According to HISS, N on O's site with added H near the interface of amorphous SiO2 on amorphous InGaZnO4 (3.0 Å into the amorphous InGaZnO4 from interface 1) (remark: one site in one model; a metastable level in HSE06; the glass itself may hold the carrier; the passivant doesn't stay bonded at the defect; includes a wider rearrangement of the stack; an unsure charge correction; its depth differs with its charge; the same calculation in HSE06 missed its lab check) has a transition level above valence band of amorphous InGaZnO4 (+4/+3) of 3.53 eV. According to TASK, C on O's site near the interface of amorphous HfO2 on amorphous InGaZnO4 (6.7 Å into the amorphous InGaZnO4 from interface 1) (remark: one site in one model; a metastable level in HSE06; the glass itself may hold the carrier; includes a wider rearrangement of the stack; an unsure charge correction; the same calculation in HSE06 missed its lab check) has a transition level above valence band of amorphous InGaZnO4 (+6/+4) of 2.32 eV.